Simulation summary

gas-phase reaction Li(NEt2) → LiH + EtN=CHMe | CCSD(T)//PBE0-D3(BJ) (remark: not checked against measurements) | reaction enthalpy at 298 K: 140.9 kJ/mol
the gas-phase reaction TiCpH(OMe)2 → TiCp(OMe) + MeOH | CCSD(T)//PBE0-D3(BJ) (remark: not checked against measurements) | reaction enthalpy at 298 K: 250.9 kJ/mol
protolytic elimination of HBr from MoO<sub>2</sub>Br<sub>2</sub> + HCOOH to form MoO<sub>2</sub>(HCOO)Br in the gas phase | PBE0-D3(BJ)//ωB97X-D3(BJ) (remark: the same calculation in ωB97M-V missed its lab check on transition metals' reaction enthalpies) | reaction enthalpy at 298 K: 36.4 kJ/mol
the gas-phase reaction WI6 + NH3 → WI5(NH2) + HI | r2SCAN-D4//PBE0-D3(BJ) (remark: not checked against measurements) | reaction enthalpy at 298 K: 9.2 kJ/mol